DFT results

low-density amorphous InGaZnO4 (4.75 g/cm³), O atom (neighbours Ga at 1.86 Å (which has 4 O), In at 2.04 Å (5 O), In at 2.12 Å (4 O); 2.6 Å from the defect) at an O vacancy holding one H (charge 0; as H on metal; the missing O was bonded to 2 In and 1 Ga; nearest metals Ga at 1.7 Å, In at 2.7 Å, Zn at 3.3 Å, Ga at 3.3 Å and In at 3.4 Å)
functional: HSE06 on r2SCAN geometries
remark: a learned potential made the glass
net s spin on the atom (in its PAW sphere): 0.006 electrons
net p spin on the atom (in its PAW sphere): 0.048 electrons

non-crystalline In–Ga–Zn oxide with [In]:[Ga]:[Zn] = 1:3:2, O atom (neighbours Ga at 1.87 Å (which has 4 O), Zn at 1.97 Å (4 O), In at 2.08 Å (4 O), Zn at 2.37 Å (5 O); 5.29 Å from the defect) at an O vacancy holding one H (charge 0; as H on metal; the missing O was bonded to 2 Ga and 1 Zn; nearest metals Ga at 1.9 Å, Zn at 1.9 Å, Ga at 2.5 Å, Ga at 3.2 Å and In at 3.4 Å)
functional: r2SCAN
remark: a learned potential made the glass; this form is never the stable one in HSE06
net s spin on the atom (in its PAW sphere): 0.008 electrons
net p spin on the atom (in its PAW sphere): 0.071 electrons

amorphous In-Ga-Zn oxide (In:Ga:Zn = 5:1:6), Zn atom (neighbours O at 1.93, 1.98, 2.01, 2.22 and 2.37 Å; nearest metal Zn at 3.03 Å; 3.54 Å from the defect) at interstitial H (charge 0; as H on metal; nearest metals Zn at 1.6 Å, Zn at 1.8 Å, Zn at 2.4 Å, Zn at 3.2 Å and Zn at 3.3 Å)
functional: HSE06 on r2SCAN geometries
remark: a learned potential made the glass; the structure isn't a minimum in HSE06; this form is never the stable one in HSE06
net s spin on the atom (in its PAW sphere): -0.002 electrons
net p spin on the atom (in its PAW sphere): -0.001 electrons
net d spin on the atom (in its PAW sphere): 0.006 electrons

amorphous In-Ga-Zn oxide (In:Ga:Zn = 1:2:1), Ga atom (neighbours O at 1.82, 1.89, 1.90 and 1.92 Å; nearest metal Zn at 3.03 Å; 4.65 Å from the defect) at an O vacancy (charge +1; the missing O was bonded to 2 Ga and 1 Zn; nearest metals Ga at 1.6 Å, Zn at 2.6 Å, Ga at 2.7 Å, Ga at 2.9 Å and Ga at 3.1 Å)
functional: HSE06 on r2SCAN geometries
remark: a learned potential made the glass; this form is never the stable one in HSE06
net s spin on the atom (in its PAW sphere): 0.005 electrons
net p spin on the atom (in its PAW sphere): 0.004 electrons
net d spin on the atom (in its PAW sphere): 0.002 electrons

non-crystalline In–Ga–Zn oxide with [In]:[Ga]:[Zn] = 3:1:2, O atom (neighbours Zn at 2.00 Å (which has 4 O), In at 2.12 Å (5 O), In at 2.16 Å (4 O), Zn at 2.49 Å (5 O); 2.7 Å from the defect) at an O vacancy (charge +1; the missing O was bonded to 3 In and 1 Zn; nearest metals Zn at 1.7 Å, In at 2.1 Å, In at 2.4 Å, In at 2.7 Å and In at 3.4 Å)
functional: HSE06 on r2SCAN geometries
remark: a learned potential made the glass; it may ionize in a larger cell; this form is never the stable one in HSE06
net s spin on the atom (in its PAW sphere): 0.008 electrons
net p spin on the atom (in its PAW sphere): 0.087 electrons

amorphous GaZnO_x (Ga/Zn = 1/5), Ga atom (neighbours O at 1.80, 1.82, 1.83 and 1.93 Å; nearest metal Zn at 3.00 Å; 4.48 Å from the defect) at an O vacancy (charge +1; the missing O was bonded to 5 Zn; nearest metals Zn at 2.2 Å, Zn at 2.2 Å, Zn at 2.3 Å, Zn at 2.4 Å and Zn at 2.7 Å)
functional: LAK on r2SCAN geometries
remark: a learned potential made the glass; it may ionize in a larger cell; this form is never the stable one in HSE06
net s spin on the atom (in its PAW sphere): 0.002 electrons
net p spin on the atom (in its PAW sphere): 0.003 electrons
net d spin on the atom (in its PAW sphere): 0.001 electrons

non-crystalline In–Ga–Zn oxide with [In]:[Ga]:[Zn] = 1:1:2, Zn atom (neighbours O at 1.89, 1.92 and 1.97 Å; nearest metal Zn at 2.69 Å; 2.05 Å from the defect) at an O vacancy holding one H (charge 0; as H on metal; the missing O was bonded to 2 In and 2 Zn; nearest metals In at 1.9 Å, Zn at 2.0 Å, Zn at 2.2 Å, In at 2.7 Å and Zn at 3.5 Å)
functional: r2SCAN
remark: a learned potential made the glass; this form is never the stable one in HSE06
net s spin on the atom (in its PAW sphere): -0.002 electrons
net p spin on the atom (in its PAW sphere): 0.007 electrons
net d spin on the atom (in its PAW sphere): 0.015 electrons

amorphous In-Ga-Zn oxide (In:Ga:Zn = 1:4:1), Ga atom (neighbours O at 1.90, 1.94, 1.99 and 2.03 Å; nearest metal In at 3.03 Å; 1.85 Å from the defect) with the most spin in its sphere at an O vacancy (charge +1; the missing O was bonded to 2 Ga; nearest metals Ga at 1.9 Å, Ga at 2.4 Å, Zn at 2.7 Å, Ga at 2.9 Å and Zn at 3.0 Å)
functional: HSE06 on r2SCAN geometries
remark: a learned potential made the glass; this form is never the stable one in HSE06
net s spin on the atom (in its PAW sphere): 0.128 electrons
net p spin on the atom (in its PAW sphere): 0.094 electrons
net d spin on the atom (in its PAW sphere): 0.008 electrons